First-principles data

Crystal & Space group & Case & Theory & Remark & Maximum zone-center phonon frequency (no LO-TO splitting) [cm⁻¹] \\
\hline
orthorhombic As$_4$PbSnZn$_2$ & Ama2 & - & SevenNet-0 (machine-learned potential) & without LO-TO splitting & 217 \\
monoclinic Mo$_2$O$_8$TiW & Cm & - & PET-OMat-S (machine-learned potential) & without LO-TO splitting & 834 \\
tetragonal Np$_2$Rh$_2$Zn & P4/mbm & - & PBEsol & without LO-TO splitting & 182 \\
WPt2Ni2 & C2/m & - & MACE-MPA-0 (machine-learned potential) & without LO-TO splitting & 211 \\
L12 yttrium trialuminide & Pm-3m & - & PBEsol & without LO-TO splitting & 299 \\
orthorhombic InBr (indium(I) bromide) & Cmcm & (010)-plane biaxial strain: -1.5% & LDA & without LO-TO splitting & 105 \\
tetragonal Cl$_4$FFeK$_2$ & P4/mmm & - & SevenNet-0 (machine-learned potential) & not the ground state; without LO-TO splitting & 347 \\
rhombohedral Al$_3$As$_7$Ga$_4$ & R3 & - & PET-MAD-S 1.6 (machine-learned potential) & without LO-TO splitting & 353 \\
rhombohedral BeMg$_6$Te$_7$ & R3 & - & PET-OMAD-S (machine-learned potential) & without LO-TO splitting & 412 \\
tetragonal Pd$_5$Rh$_3$ & I-4m2 & - & PET-OMAD-S (machine-learned potential) & without LO-TO splitting & 234 \\
monoclinic C$_{28}$H$_{22}$O$_2$S$_4$ & P2$_1$/c & at a pressure of 2 GPa & rVV10 & without LO-TO splitting & 3174 \\
hexagonal CsS$_2$Sc & P6$_3$/mmc & - & r²SCAN & without LO-TO splitting & 363 \\
tetragonal AlRu$_4$Ti$_5$ & P4/mmm & - & PBEsol & without LO-TO splitting & 367 \\
LaMg5Ga2 & Immm & - & SevenNet-0 (machine-learned potential) & without LO-TO splitting & 229 \\
orthorhombic Li$_3$NpS$_4$ & Fmmm & - & SevenNet-l3i5 (machine-learned potential) & without LO-TO splitting & 330 \\
Ba2Cu2Te2Se & C2/m & - & PET-OMat-S (machine-learned potential) & without LO-TO splitting & 196 \\
tetragonal MnPt$_2$Ti & P4/mmm & - & PET-OMat-S (machine-learned potential) & without LO-TO splitting & 238 \\
cubic MnTiV$_2$ & Fm-3m & - & PBEsol & without LO-TO splitting & 286 \\
rhombohedral S$_3$Te$_4$Zn$_7$ & R3m & - & Stillinger-Weber (force field) & without LO-TO splitting & 436 \\
ScMnC2 & P4/nmm & - & r²SCAN & doubtful; without LO-TO splitting & 1141 \\
Cs2LiMnCl6 & Fm-3m & - & SevenNet-l3i5 (machine-learned potential) & without LO-TO splitting & 308 \\
orthorhombic Al$_3$As$_3$InSb & Pmm2 & - & MACE-MPA-0 (machine-learned potential) & without LO-TO splitting & 327 \\
tetragonal Al$_4$Pt$_3$Ru & P4/mmm & - & PBEsol & without LO-TO splitting & 379 \\
rhombohedral CdHgSTe & R3m & (0001)-plane biaxial strain: -1% & Stillinger-Weber (force field) & without LO-TO splitting & 333 \\